HSE06 run on Ca6SSe3Te2 in C2/m (remark: doubtful: it includes the strain energy of another functional's geometry) finished: ΔE_f = -2.1 eV/atom
SevenNet-0 (machine-learned potential) run on ScCu₄Au in F4̄3m finished: ΔE_f = -0.3 eV/atom
r2SCAN+D3(BJ) run on MoPtS₂Se₂ in P6̄m2 finished: ΔE_f = -0.3 eV/atom
PET-OMat-S (machine-learned potential) run on ZrNiB₄ in Cmmm finished: ΔE_f = -0.6 eV/atom
PBEsol run on wurtzite-kesterite Ag₂ZnSiS₄ finished: ΔE_f = -0.5 eV/atom
WC run on CaNi₂Al in R3̄m (remark: doubtful: it includes the strain energy of another functional's geometry) finished: ΔE_f = -0.4 eV/atom
MACE-MPA-0 (machine-learned potential) run on LaZrN₂ in R3̄m finished: ΔE_f = -1.6 eV/atom
r2SCAN run on Au₂Cu₂SnIn in I4mm finished: ΔE_f = -0.1 eV/atom
MACE-MPA-0 (machine-learned potential) run on ordered ZrSi₁.₅Ge₀.₅C₂ in I4̄m2 finished: ΔE_f = 0.1 eV/atom
HSE06 run on PbGeTe4 in I422 finished: ΔE_f = 0.0 eV/atom
PET-MAD-S 1.6 (machine-learned potential) run on Mg₄Hg₂Se₄TeS in Cm finished: ΔE_f = -1.0 eV/atom
LDA run on Cs₂RbAsF₆ in Fm3̄m finished: ΔE_f = -2.9 eV/atom
optPBE-vdW run on ordered SiS₀.₅Te₀.₅Se in Cm finished: ΔE_f = -0.4 eV/atom
RPA@r2SCAN run on TaNiAl in P6̄m2 finished: ΔE_f = -0.3 eV/atom
HSE06 run on Ga2Al3N3P2 in R3m finished: ΔE_f = -0.6 eV/atom
RPA@r2SCAN run on CdAg₂ZrS₄ in I4̄ finished: ΔE_f = -0.8 eV/atom
PET-OMat-S (machine-learned potential) run on KTlPbI₄ in Cm finished: ΔE_f = -1.0 eV/atom
LAK run on ordered Cd₀.₅Zn₀.₅Se₀.₅Te₀.₅ in P3m1 (remark: doubtful: it includes the strain energy of another functional's geometry) finished: ΔE_f = -0.7 eV/atom
r2SCAN+D3(BJ)-ATM run on BeZnTe₂ in Pmn2₁ (remark: doubtful: it includes the strain energy of another functional's geometry) finished: ΔE_f = -0.5 eV/atom
TM run on Y3Ga2InN6 in C2/m finished: ΔE_f = -0.8 eV/atom
HSE06 run on AlN in Fm-3m (remark: doubtful: it includes the strain energy of another functional's geometry) finished: ΔE_f = -1.4 eV/atom [experiment: AlN (P63mc): formation enthalpy = -322 kJ/mol]
LDA run on BaCaTe2 in P4/mmm finished: ΔE_f = -1.6 eV/atom
PBEsol run on Ti₂WPd in P4/mmm finished: ΔE_f = -0.4 eV/atom
rev-vdW-DF2 run on TaNiGe₂ in P4/mmm finished: ΔE_f = 0.0 eV/atom
MS-B86bl run on HfZrMoIr in P4mm finished: ΔE_f = -0.5 eV/atom
HSE06 run on Pd₅Ag in P4/mmm (remark: doubtful: it includes the strain energy of another functional's geometry) finished: ΔE_f = 0.0 eV/atom
TM run on ScCu₄Cd in F4̄3m finished: ΔE_f = -0.2 eV/atom
PET-OMAD-S (machine-learned potential) run on Ta₄TiW₅ in P4/mmm finished: ΔE_f = 0.0 eV/atom
HSE06 run on MgScRh₄ in F4̄3m (remark: doubtful: it includes the strain energy of another functional's geometry) finished: ΔE_f = -0.6 eV/atom
PET-MAD-S 1.6+D3(BJ) (machine-learned potential) run on Be₂Zn₃Se₄Te in Imm2 finished: ΔE_f = -0.8 eV/atom
LDA run on Sc₃Au₂Zn₃ in P6̄2m (remark: doubtful: it includes the strain energy of another functional's geometry) finished: ΔE_f = -0.5 eV/atom
LAK run on MgPb₂S₃ in Immm (remark: doubtful: it includes the strain energy of another functional's geometry) finished: ΔE_f = -1.0 eV/atom